DFT results

compound  symmetry  case  functional  remark  ⁹¹Zr dipolar hyperfine term T (A∥ = a_iso + 2T) [MHz]
monoclinic ZrO₂  -  Ir at the Zr position, charge +3, spin 2, about C1 symmetry, nucleus: Zr with 7 O at 2.04 to 2.26 Å, 3.23 Å from the atom with the most spin  r2SCAN on HSE06 geometries  hardly checked against measurements for such a metal; the isotropic part lacks core polarization; in a test radical the isotropic part was over 25% off the all-electron value  -0.89
ordered Hf₀.₅Zr₀.₅O₂  Pc  H in an interstitial position adjacent to Y at the Hf position, polar orthorhombic phase, Hf and Zr in alternate (001) planes, charge -1, spin 1/2, about C1 symmetry, nucleus: Zr with 7 O at 2.10 to 2.30 Å and 1 H at 2.57 Å, with the most spin  r2SCAN on HSE06 geometries  hardly checked against measurements for such a metal; this charge is never the stable one; the orbital term is left out, and may be large; the isotropic part lacks core polarization; in a test radical the isotropic part was over 25% off the all-electron value  -15.1
monoclinic HfO₂  P2₁/c  Zr at the Hf position adjacent to Lu at the Hf position, charge 0, spin 1/2, about C1 symmetry, nucleus: Zr with 7 O at 2.01 to 2.27 Å, part of the defect, 3.8 Å from the atom with the most spin  r2SCAN on HSE06 geometries  the isotropic part lacks core polarization; in a test radical the isotropic part was over 25% off the all-electron value  -0.05